Simulation summary

When anion dissociation (CrO2F2⁻ → CrO2F⁻ + F, gas phase) is calculated with ωB97M-V//ωB97X-D3(BJ) (remark: not checked against measurements; unsure, as CCSD(T) disagrees; the double hybrid and the other functionals disagree), the E_diss at 0 K is 4.62 eV. We ran r2SCAN+rVV10 on polar orthorhombic (Pca21) Hf0.5Zr0.5O2 with Ba on 3.12% of the cation sites and compensating vacancies on 1.56% of the O sites (single-domain (111) epitaxial film at -1% in-plane biaxial strain, single Zr16Hf15BaO63 SQS, 1 ∥ long axis, 3 ∥ polarization defined relative to the fluorite phase) (remark: not checked against measurements) and found that its piezoelectric coefficient e33 is -1.78 C m⁻², its piezoelectric coefficient e31 is -1.39 C m⁻², its piezoelectric coefficient e32 is -1.87 C m⁻², its piezoelectric coefficient e15 is -0.20 C m⁻² and its piezoelectric coefficient e24 is 0.62 C m⁻². When the gas-phase ion-pair formation e⁻ + MoMeF3 → MoF3⁻ + CH3⁺ + e⁻ is calculated with ωB97M-V//ωB97X-D3(BJ) (remark: not checked against measurements; a ground state's spin is unsure), the reaction threshold energy from thermochemistry at 0 K is 10.80 eV. When a surface Si atom (bonded to 4 O, and to O of the adsorbate; 1.4 Å below the adsorbate-free surface's top heavy atom) beside intact adsorbed Ti(OMe)4 on amorphous SiO2 with 4.1 OH groups/nm² (0.69 nm⁻² coverage) is calculated with r2SCAN ΔSCF on r2SCAN+rVV10 geometries (remark: its lab check passed, but had no case like this; one small patch, and a learned potential made the glass; the surface is metastable, as it has a lower form), the Si 2p3/2 binding energy (referenced to the vacuum level of the adsorbate-free surface, calibrated to one measured line) is 109.05 eV, the ΔE_B(Si 2p3/2) relative to the substrate line is 0.19 eV, the initial-state part of BE(Si 2p3/2) − BE(substrate Si 2p3/2) is 0.38 eV and the ΔBE_final(Si 2p3/2) vs. substrate peak is -0.19 eV.